Computed values

According to r²SCAN, B substituting for Ga complexed with antisite Ga on the As sublattice (BGa–GaAs) in ZB GaAs (remark: B_Ga–Ga_As can rearrange into a lower defect) has a transition level above valence band (+1/0) of -0.02 eV and a transition level above valence band (0/-1) of 0.30 eV.
At the r²SCAN level, the (01-12) surface of BaIr2Cu (R3m) (ending in Cu over Ir) shows a work function of 4.19 eV.
At the r2SCAN with HSE06 band edges level, a vacancy on the Mg sublattice (VMg) in Mg3BN3 (P4/mmm, No. 123) (2h site at (0.5, 0.5, 0.26)) (remark: further charges may be stable) shows a zero phonon line (electron capture at charge -1) of 0.30 eV, a relaxation energy (electron capture at charge -1) of 0.57 eV, a mean phonon energy (electron capture at charge -1) of 58 meV, a lower bound on the Huang Rhys factor (electron capture at charge -1) of 9.8 and a classical barrier to nonradiative capture (electron capture at charge -1) of 0.03 eV.
At the r²SCAN level, InLaO (P4/nmm, No. 129) shows a computed band gap of 0.00 eV.
According to r²SCAN, SnCdEu (10-10) (P63mc, No. 186) (half a plane of Eu termination above CdSn) has a surface energy of 0.97 J/m².
At the r²SCAN level, SnNi2Pr2 (011) (Immm, No. 71) (PrNi termination above Sn) shows an outer atoms move out from slab middle (Ni) of -0.44 Å and an outer atoms move out from slab middle (Pr) of 0.05 Å.
At the r²SCAN level, Re2N (10-10) (P63/mmc, No. 194) (Re2N termination above Re2N) shows a work function of 5.36 eV.
According to r²SCAN, diffusion of the Re_Mo-V_Mo complex in bcc Mo (Im-3m, No. 229) has a migration barrier (in all three dimensions) of 1.75 eV, a top of the highest hop in which the guest moves of 1.75 eV, an activation energy of diffusion of 4.62 eV, a vacancy formation energy of 3.07 eV and a solute-vacancy binding energy (positive if they attract) of 0.20 eV. Experiment gives Mo (Im-3m) an activation energy of diffusion of 94.7 kcal/mol (for Re).
According to r²SCAN, the (001) surface of wolframite-type MgMoO4 (P2/c) (ending in O over O and MgMo, from the bulk band edges) has an ionization potential of 8.16 eV.
At the HSE level, a configurationally random alloy of S0.381Sn0.619O2 (P42/mnm, No. 136) (remark: The cell didn't keep the structure that is given, since its atoms moved up to 1.0 Å from their sites, so its values are those of a distorted form; Its mixing energy is beyond any such alloy's, so the calculation probably failed) shows a computed band gap with spin-orbit coupling of 1.63 eV.
According to HSE, an oxygen–zirconium divacancy (VO–VZr) in m-ZrO2 (remark: the host may rearrange around v_O–v_Zr(+2); a lower state of v_O–v_Zr(+2) may be missing; shallow levels aren't counted) has a highest stable charge of 2 e.
At the HSE level, O substituting for C complexed with a H interstitial defect (O_C–H_i) in 3C-SiC (F-43m, No. 216) shows a binding energy (positive if they attract) (O_C(+2) + H_i(+1) → O_C–H_i(+3)) of -0.81 eV and a binding energy (positive if they attract) (O_C(+2) + H_i(-1) → O_C–H_i(+1)) of 1.81 eV.